DFT results

- amorphous SiO$_2$ with an amorphous Al$_2$O$_3$ overlayer, O vacancy (charge +1; spin moment 1 μB; 5.9 Å into the amorphous SiO2 from the interface; nearest its centre are Si at 1.9 Å, O at 2.3 Å and Si at 2.5 Å) in a stack: PBEsol on HSE06 geometries (remark: atoms' shifts narrowly missed their lab check; one small model of the interface) initial-state ΔBE(O 1s) due to the defect (single atom, lower ΔBE of 2 site types 3.2 Å from defect center) 0.90 eV, initial-state O 1s core-electron binding energy shift (ΔCEBE) induced by the defect on one atom lying 3.2 Å from its centre, the higher in value of 2 classes at that radius 2.41 eV, defect-induced initial-state O 1s core-level shift for one atom 3.4 Å from the defect center 0.60 eV, defect-induced initial-state Si 2p core-level shift for one atom 3.6 Å from the defect center 0.70 eV, defect-induced initial-state O 1s core-level shift for one atom 3.7 Å from the defect center 0.66 eV, defect-induced initial-state Si 2p core-level shift for one atom 3.7 Å from the defect center 1.17 eV
- amorphous InGaZnO$_4$ with an amorphous SiO$_2$ overlayer, O vacancy with added N (charge +4; spin moment 1 μB; 0.4 Å into the amorphous SiO2 from the interface; nearest its centre are N at 0.0 Å, O at 1.1 Å and In at 2.7 Å) in a stack: PBEsol on HSE06 geometries (remark: atoms' shifts narrowly missed their lab check; one small model of the interface; includes a wider rearrangement of the stack; atoms move off their sites; the passivant doesn't stay bonded at the defect) defect-induced initial-state O 1s core-level shift for one atom 3.7 Å from the defect center 0.59 eV, defect-induced initial-state Si 2p core-level shift for one atom 3.7 Å from the defect center 1.21 eV, defect-induced initial-state O 1s core-level shift for one atom 3.8 Å from the defect center 1.29 eV, defect-induced initial-state Si 2p core-level shift for one atom 3.8 Å from the defect center 1.23 eV